HfZr₃O₈ (I4̄2m)
functional: PBEsol
effective mass of electrons: 0.79 m_0

WMoS₃Se (P3m1), -1% (0001) biaxial strain
functional: PBE+D3(BJ)
remark: doubtful
effective mass of electrons: 0.52 m_0

WMoSe₂Te₂ (P3m1)
functional: PBE+D3(BJ)
effective mass of electrons: 0.46 m_0

Al₇P₃As₂Sb₂ (R3m)
functional: PBEsol
remark: doubtful: the gap is so narrow that the bands may be inverted
effective mass of electrons: 0.34 m_0

AlGa₂N₃ (Cc), -1.5% axial strain along [100] at fixed cross-section
functional: TASK
effective mass of electrons: 0.25 m_0

InScO₃ (P6₃/mmc), +0.75% (0001) biaxial strain
functional: rev-vdW-DF2
effective mass of electrons: 0.30 m_0

Ba3Si2 (P43212)
functional: PBEsol
remark: doubtful
effective mass of electrons: 0.92 m_0

AsGa4AlN6 (P3m1)
functional: PBE
remark: doubtful: the gap is so narrow that the bands may be inverted
effective mass of electrons: 1.10 m_0

GdGa₂AlO₆ (R3)
functional: PBEsol
effective mass of electrons: 0.33 m_0

MoSSe (Cm), +1.5% (100) biaxial strain
functional: GFN1-xTB (tight binding)
remark: doubtful: it relaxed to a cell whose proportions differ from the given one's by over 8%
effective mass of electrons: 0.83 m_0

Al2SeS (R3m), on the lattice of Ga2SeS
functional: PBE+D3(BJ)
effective mass of electrons: 0.45 m_0

vacancy-ordered double perovskite Cs2SnCl6 (Fm-3m), -3% biaxial strain in the (110) plane, other dimensions held
functional: PBE
effective mass of electrons: 0.61 m_0

Ag₂TaNbO₆ (R3)
functional: PBE
effective mass of electrons: 0.71 m_0

Pb₂SSe, atomically thin sheet, biaxially strained in plane by +0.5%
functional: r2SCAN
remark: doubtful
effective mass of electrons: 0.15 m_0

Zn₄Te₃S (Cm)
functional: PBEsol
effective mass of electrons: 0.12 m_0

B₄N₃P (R3̄m), under +1.5% shear between [11̄00] and [112̄0]
functional: PBE+D3(BJ)
effective mass of electrons: 0.65 m_0